Formula, Space group, Theory, Largest spin moment on one atom [μB], lab value
LaFeO3, R-3c, HSE, 4.247, LaFeO3 (Pnma): ordered moment 4.6 μB (for Fe)